Simulation summary

| Compound | Symmetry | System | Method | Remark | Result | measured |
|---|---|---|---|---|---|---|
| S1 Te1 W1 | F$\bar{4}$3m | - | HSE12s | - | density of electronic states g(E) within roughly 0.4 eV on either side of the Fermi level 0.580 states/eV per atom | - |
| K1 Rh1 Te2(10$\bar{1}$0) surface | P$\bar{3}$m1 | 17.7-Å-thick slab | DFT (r2SCAN) | - | nearest-neighbor distance averaged over all atoms 2.837 Å; slab thickness d between the centres of the outermost atoms 15.99 Å; min. internuclear distance 2.544 Å | - |
| ordered In$_{0.125}$Ga$_{0.625}$Al$_{0.25}$N | P$\bar{4}$m2 | - | hybrid DFT (HSE06) | - | theoretical maximum bandgap in the neighbourhood of the Fermi energy 3.090 eV; theoretical gap between the highest occupied and lowest unoccupied levels 3.090 eV | - |
| Mo1 Nb1 S2 Se2 | - | two-dimensional (2D) nanosheet | r²SCAN+SOC | doubtful | work function Φ 5.70 eV | - |
| Hf1 Ir1 Rh1 Sc1 | F$\bar{4}$3m | neutral Rh vacancy, 32-atom supercell | DFT (r2SCAN) | - | density of electronic states g(E) within roughly 0.4 eV on either side of the Fermi level 0.527 states/eV per atom | - |
| hexagonal Na$_2$CO$_3$ | - | - | BLYP | doubtful: it includes the strain energy of another functional's geometry | formation energy -1.79 eV/atom | Na2CO3 (C2/m): formation enthalpy = -1130 kJ/mol (298 K) |
| EuCl2 | Pnma | (010) surface, 6.6 Å film | DFT (r2SCAN) | - | net magnetic moment μ 2.33 μB/atom | - |
| Ti2NbRu3 | P4/mmm | - | MACE-MPA-0 (machine-learned potential) | - | formation energy -0.58 eV/atom | - |
| Ag6 Al6 La2 Y1 | Fmmm | - | TM | doubtful: it includes the strain energy of another functional's geometry | formation energy -0.26 eV/atom | - |
| O2 Si1 | Ibam | vanadium incorporated on the Si sublattice (site 2 of 2), on 1 of 12 sublattice sites | BLYP | - | total magnetization of the cell 1 Bohr magnetons; maximum local spin moment 0.887 Bohr magnetons | - |
| Al3 Ge2 Sc1 Se2 | I4/mmm | - | DFT (r2SCAN) | - | density of electronic states g(E) within roughly 0.4 eV on either side of the Fermi level 0.280 states/eV per atom; G$_{Hill}$ 37.07 GPa; VRH-averaged elastic modulus E 95.42 GPa; enthalpy of mixing ΔH$_{mix}$ from the P4/mmm end members Sc$_2$GeSe and Al$_2$GeSe 86.76 meV per atom; polycrystalline Poisson's ratio ν (Hill average) 0.287; polycrystalline P-wave velocity 5.239 km s⁻¹ | - |
| Mn1 Nb2 Si2(100) surface | P4/mbm | 9.5-Å-thick slab | HISS | not the ground state; doubtful: it includes the strain energy of another functional's geometry | surface energy σ 2.71 J/m² | - |
| Sn1 Ti1 V2 | P4$_2$/mmc | neutral Sn-on-Ti antisite defect, 32-atom supercell | HISS | - | density of electronic states g(E) within roughly 0.4 eV on either side of the Fermi level 0.683 states/eV per atom | - |
| Ge1 Mn9 Si2 | P$\bar{3}$m1 | - | hybrid DFT (HSE06) | doubtful | enthalpy of mixing ΔH$_{mix}$ from the Pm$\bar{3}$m end members Mn$_3$Ge and Mn$_3$Si 1.064 meV per atom | - |
| YC3O6H3 | R3m | neutral C vacancy, 26-atom cell, from the pure elements | DFT (PBEsol) | - | formation enthalpy 4.75 eV | - |
| La2 Pd2 Te1(100) surface | P4/mbm | 3.9-Å-thick slab | DFT (PBEsol) | - | nearest-neighbor distance averaged over all atoms 2.952 Å; slab thickness d between the centres of the outermost atoms 2.582 Å; min. internuclear distance 2.903 Å | - |
| Ag1 Ca1 Cu1 Si2 | I$\bar{4}$m2 | - | DFT (r2SCAN) | - | cell volume per atom 17.6 Å³/atom | - |
| CaTiN2 | Pmmn | Se substituting for N (6-fold site), 1 in 16 | BLYP | doubtful: it includes the strain energy of another functional's geometry | energy of substitution 0.89 eV | - |
| TiWNi2Si2 | P21/m | - | DFT (r2SCAN) | - | cell volume per atom 12.7 Å³/atom | - |
| chalcopyrite ZnSiP2 | I-42d | Ir substituting for Si, 1 in 10 | DFT (PBEsol) | - | theoretical maximum bandgap in the neighbourhood of the Fermi energy 0.590 eV; theoretical gap between the highest occupied and lowest unoccupied levels 0.000 eV | undoped ZnSiP2 (I-42d): band gap = 2.2 eV (approximate value) |
| Co1 Cu1 Sn2 | P$\bar{6}$m2 | - | DFT (r2SCAN) | - | elastic stiffness constant C$_{33}$ 177.2 GPa; elastic stiffness constant C$_{44}$ 71.14 GPa; polycrystalline Poisson's ratio ν (Hill average) 0.311; polycrystalline P-wave velocity 4.556 km s⁻¹; transverse sound velocity v$_t$ of the polycrystalline aggregate 2.386 km s⁻¹; Debye temperature from elastic wave velocities 305.7 K | - |
| Be1 Cd1 Se2 | Pna2$_1$ | - | DFT (PBEsol) | - | orientationally averaged effective hole mass (harmonic average) 0.370 mₑ; G$_{Hill}$ 28.30 GPa; VRH-averaged elastic modulus E 73.99 GPa; polycrystalline Poisson's ratio ν (Hill average) 0.307; polycrystalline P-wave velocity 4.363 km s⁻¹ | - |
| scheelite-type BaWO4 | I41/a | Cs substituting for Ba, 1 in 4 | EV93 | - | total magnetization of the cell 0.998 Bohr magnetons; maximum local spin moment 0.099 Bohr magnetons | - |
| Sb4 Sc5 Se1(010) surface | Immm | 8.6-Å-thick slab | SOGGA | doubtful | density of electronic states g(E) within roughly 0.2 eV on either side of the Fermi level 0.327 states/eV per atom | - |